DFT results

rev-vdW-DF2 predicts that AlCl₃ in the solid state (C2/m, layered, Z(primitive) = 2) has a density of 2.490 g/cm3, a lattice parameter along the unique axis of 10.289 Å and a lowest zone-center optical phonon frequency of 113 cm-1.

DFT (PBEsol) gives the band of the Mo-O stretch of O bonded to three Mg and Mo (mixed with the skeletal bend at Mg bonded to six O; one mode per cell) at the reacting site after the step O-H* + MoO2Cl2 → O-MoO2Cl* + HCl on hydroxylated MgO(111), with 13.1 bridging OH per nm² (slab model with a cell area of 0.9 nm²) (remark: not checked against measurements; the product may have lower forms) an infrared intensity I⊥ (per cell, field perpendicular to the surface plane) of 57 km/mol.

ωB97M-V//ωB97X-D3(BJ) predicts that gaseous HBr (name: hydrogen bromide) (remark: the ion is at best metastable) has a contribution of bromine 4p atomic orbitals to the molecular orbital holding the excess electron in the dissociated anion of 58 %, a contribution of hydrogen 1s atomic orbitals to the molecular orbital holding the excess electron in the dissociated anion of 36 %, an excess-electron MO character beyond the occupied free-atom AO shells in the dissociated anion of 5 % and an rms radius of the added electron's orbital after fragmentation of the anion of 1.9 Å.

hybrid DFT (HSE06) predicts that K_Al in aluminum arsenide (AlAs) (chemical potentials referenced to the elemental phases) (remark: not converged with the cell's size; not checked against measurements) has a ΔHf (EF = E_VBM + Eg/2) of 3.81 eV, an equilibrium charge state for a mid-gap Fermi level of -1 e, an E_f(q = 0, EF = E_VBM) of 4.00 eV, an E_f(q = -1, EF = E_VBM) of 4.86 eV and an E_f(q = -2, EF = E_VBM) of 6.42 eV.

hybrid DFT (HSE06) gives Cl on Zr's site in free-standing monolayer ZrNCl (β) (remark: the same atoms are lower as another defect; not checked against measurements) a formation energy when neutral (from Cl2 gas and hcp Zr) of 11.43 eV.

r2SCAN + harmonic transition-state theory predicts that a Si dangling bond (backed by three O) near the interface of SiO2 on Si(001) (model 3) (3.6 Å into the amorphous SiO2 from interface 2, total charge 0, reaction: Si-H + HF → Si-F + H2) (remark: one path at one site in one model; more than one step, with one saddle converged; only H's modes are counted; no tunnelling; not checked against measurements) has a kf,H/kf,D at 125 °C of 3.5, a kf,H/kf,D at 400 °C of 2.3, a ratio of reverse rate constants for H and D, kr(H)/kr(D), at 125 °C of 1.6 and a ratio of reverse rate constants for H and D, kr(H)/kr(D), at 400 °C of 1.8.

RPBE//r2SCAN+rVV10 predicts that a neutral Ge atom on Si's site in H-covered Si(001)-2×1, strained by −3.0% in its plane (2.22 nm² cell) (remark: r2SCAN+rVV10 missed its lab check) has an E_seg, 9th → 6th layer (negative if favorable) of 0.00 eV.

ωB97M-V//r2SCAN+rVV10 gives the reaction Zn* + 2 F* + CO(g) → Zn vacancy + ZnF2(CO)(g) at a top Zn atom (originally bonded to 4 F and 1 O) on fluorinated hexagonal wurtzite (P6_3mc) ZnO(101̄0) with 11.9 F/nm² (in-plane supercell area: 1.34 nm2) (remark: not checked against measurements; the surface is metastable, as it has a lower form) an overall ΔE per removed atom of 2.46 eV.

HISS predicts that defect complex of an oxygen vacancy and an added nitrogen atom near the a-Al₂O₃/a-SiO₂ heterointerface (0.6 Å into the a-Al₂O₃ from interface 1) (remark: one site in one model; a lower structure may be missing; not checked against measurements) has a dissociation energy for release of a free N atom, EF at midgap of a-Al₂O₃ of 4.57 eV.

CCSD(T)//ωB97X-D3(BJ) gives the gas-phase dissociation NbF2Cl2 → NbFCl2 + F (remark: not checked against measurements) a bond dissociation energy at 0 K of 5.56 eV.

DFT (PBEsol) predicts that S substituting for Si at the coincidence interface of tetragonal MoSi2(110) with bcc Ta(110) (Γ = 1/1.06 atoms/nm², 3:7 interface supercell, twisted by 24.7°, Ta lattice strained 1.4% and -3.1%) (remark: the same calculation in r2SCAN missed its lab check; an idealized interface, with no sites tried inside the Ta; the conductor would break within itself first) has a ΔW_sep per solute atom (Rice-Wang), solute on the Ta fracture surface, negative for embrittlement of -2.38 eV.

DFT (r2SCAN) gives wurtzite AlN alloyed with Ca and Ti at 8.33% and 8.33% of the cation sites, respectively ((0001) epitaxial film, -1% biaxial strain, alloy modeled by one Al₄₀Ca₄Ti₄N₄₈ SQS) (remark: the same calculation in HSE06 missed its lab check) a theoretical E_gap (counting any defect levels) of 2.0 eV.

r2SCAN on r2SCAN+rVV10 geometries gives an unsupported (101) nanosheet comprising 6 cationic layers of t-HfO₂ (P42/nmc) (indexed on a 3.6 × 3.6 × 5.2 Å cell, bare, doped with 2 N for O and 1 O vacancy per 45 Å² cell, dopants in the outermost cation layer) (remark: the same calculation in r2SCAN+rVV10 missed its lab check; the doped film is only metastable; the doped film is only metastable with the dopants in the middle) a segregation energy relative to dopants at the film center (negative when segregation is favored) of -0.321 eV per N.

RPBE predicts that nickel (Ni) (Fm3̄m, no. 225) (fully relaxed (111)[112̄] shear deformation) (remark: the same calculation in PBEsol missed its lab check) has a theoretical shear strength at the first true-stress peak of 4.95 GPa.

transition-state theory with Eckart tunneling on PBE0-D3(BJ)//ωB97X-D3(BJ) predicts that the gas-phase silylation Pt(CH3)2(CO)2 + SiH4 → Pt(SiH3)(CH3)(CO)2 + CH4 (remark: not checked against measurements) has a base-10 logarithm of the limiting high-pressure rate constant k∞ in cm³ molecule⁻¹ s⁻¹ at 100 °C of -25.6, a base-10 logarithm of the limiting high-pressure rate constant k∞ in cm³ molecule⁻¹ s⁻¹ at 200 °C of -23.1, a base-10 logarithm of the limiting high-pressure rate constant k∞ in cm³ molecule⁻¹ s⁻¹ at 300 °C of -21.4 and a base-10 logarithm of the limiting high-pressure rate constant k∞ in cm³ molecule⁻¹ s⁻¹ at 400 °C of -20.2.

HSE06 on r2SCAN geometries gives Si on N's site at the intrinsic stacking fault on (111) in GaN (F-43m) (charge -1) (remark: not checked against measurements) a dopant segregation energy at the site closest to the fault plane, taken from the side of the polar fault with the lower dopant energy, negative values meaning segregation is favored of 0.231 eV and a dopant segregation energy at the most favorable site near the fault, taken from the side of the polar fault with the lower dopant energy, negative values meaning segregation is favored of 0.062 eV.

RPBE on r2SCAN+rVV10 geometries gives single Cd atom on freestanding pristine monolayer 1T-ZrS₂ (remark: not checked against measurements; may not be converged; assumes that the spin changes freely) a permeation barrier across the sheet, referenced to the landing site of 3.98 eV.

r2SCAN+rVV10 predicts that the reaction MoCl5 → MoCl4* + Cl* at a full inhibitor layer of butylsilane (bound by SiH3(nBu) + H* → SiC4H11* + H2; 2.7 per nm²) on a-Al₂O₃ with a surface OH coverage of 7.2 per nm² (1.11 nm² periodic slab model) (remark: not checked against measurements; one patch of a glass that a learned potential made; the slab has a lower form) has an E(adsorbed products) − E(separated reactants) of -0.65 eV.

LAK + defect scattering theory gives off-center F on the Ni site in nickel monoaluminide (NiAl) (Pm3̄m, no. 221) (remark: not checked against measurements) a residual resistivity per atomic percent in the dilute limit of 11.1 μΩ cm per at.%.

scalar-relativistic r2SCAN predicts that the Na–Ga pair (neutral atoms, isolated) (energetically most favorable electronic state identified) has an energy of the highest occupied orbital at an internuclear distance of 0.15 Å of -3.52 eV, an energy of the highest occupied orbital at an internuclear distance of 0.2 Å of -3.86 eV, an energy of the highest occupied orbital at an internuclear distance of 0.25 Å of -3.14 eV, an energy of the highest occupied orbital at an internuclear distance of 0.3 Å of -3.14 eV, an energy of the highest occupied orbital at an internuclear distance of 0.35 Å of -3.44 eV and an energy of the highest occupied orbital at an internuclear distance of 0.4 Å of -4.21 eV.

DD-PBE0 on HSE06 geometries gives Al_Si in low quartz (silica) (charge 0, spin 1/2, about C1 symmetry, nucleus: O with 1 Si at 1.60 Å and 1 Al at 1.71 Å, 2.67 Å from the atom with the most spin) (remark: HSE06, which gave the structure, may spread the hole too far; the sign means little, as η is near 1) a ¹⁷O quadrupole coupling constant of -3.80 MHz.

r2SCAN ΔSCF gives a Ga atom (with a share of the trapped electrons; neighbours O at 1.81, 1.85 and 1.89 Å; nearest metal Zn at 2.59 Å; 1.56 Å from the defect) at an O vacancy (charge 0; the missing O was bonded to 1 In, 1 Ga and 1 Zn; nearest metals Ga at 1.6 Å, In at 1.8 Å, Zn at 1.9 Å, Zn at 3.1 Å and Zn at 3.1 Å) in low-density a-InGaZnO₄ (ρ = 5.53 g/cm³) (remark: not checked against measurements; a learned potential made the glass; includes a lasting rearrangement of the glass) a Ga 2p core-level binding energy shift relative to the Ga average in the defect-free film of -0.60 eV.

r2SCAN+rVV10 gives trimethylaluminium adsorbed on bare Co(0001) (0.84 nm² cell) (remark: a lower, reacted state exists; the adsorbed molecule has a nearly broken bond) a nearest-neighbor distance from the molecule's Al to surface Co of 2.45 Å, a nearest-neighbor distance from the molecule's C to surface Co of 2.11 Å and an adsorption-induced elongation of the molecule's longest-stretched Al-C bond of 27 %.

hybrid DFT (HSE06) gives defect complex of an oxygen vacancy and an added nitrogen atom near the a-Al₂O₃/a-InGaZnO₄ heterointerface (1.4 Å into the a-Al₂O₃ from interface 2) (remark: one site in one model; this method missed its lab check) a Fermi-contact term A_iso for N-14, atom of highest spin density, q = +2 of 33.0 MHz.